The reaction SiCl3* + H* → SiCl2* + HCl(g) (elimination from an adsorbed fragment; the group's Cl leaves with the other site's H, and its Si atom bonds to that site) at two bonded surface atoms (Ge-SiCl3 and Ge-H) on otherwise passivated Si(110):H surface (1.25 nm² supercell) was studied in transition-state theory on HSE06-D3(BJ)//r2SCAN+rVV10 with a CCSD(T) cluster correction (remark: not checked against measurements; the saddle may be that of another motion), where its log10 of the barrier-crossing rate constant (k in s⁻¹) at 400 °C equals -6.7, its log10 of the barrier-crossing rate constant (k in s⁻¹) at 600 °C equals -1.9, its log10 of the barrier-crossing rate constant (k in s⁻¹) at 800 °C equals 1.2 and its log10 of the barrier-crossing rate constant (k in s⁻¹) at 1000 °C equals 3.3. The etch step (*Si)2SiF2 + HF(g) + H2O(g) → (*Si)SiF3 + *SiH + H2O(g) (HF breaking the Si-Si back bond, with H2O as the proton's relay; once the site has reacted with 1 HF) on Si(111) with one H bonded to every outermost Si atom (1.15 nm² surface cell) was studied in transition-state theory on ωB97M-V//r2SCAN+rVV10 with a CCSD(T) cluster correction (remark: r2SCAN+rVV10 missed its lab check on barriers; a lower path may exist), where its log10 of the rate constant (s⁻¹) from the adsorbed state at 25 °C equals -16.6, its log10 of the rate constant (s⁻¹) from the adsorbed state at 250 °C equals -5.0 and its log10 of the rate constant (s⁻¹) from the adsorbed state at 600 °C equals 1.2. The reaction O-Si(nPr)(OMe)2* + H2O → O-Si(nPr)(OH)(OMe)* + MeOH (co-reactant's ligand exchange; following O-H* + Si(nPr)(OMe)3 → O-Si(nPr)(OMe)2* + MeOH; the grafted Si is bonded to one O of the surface) on OH-terminated α-cristobalite SiO2(101), 4.9 single SiOH/nm² (1.63 nm² surface cell) was studied in transition-state theory on r2SCAN+rVV10 (remark: this method missed its lab check on barriers; a higher saddle may lie on the way), where its log10 of the rate constant in s⁻¹ from the adsorbed state at 300 °C equals 1.3 and its log10 of the rate constant in s⁻¹ from the adsorbed state at 400 °C equals 2.7.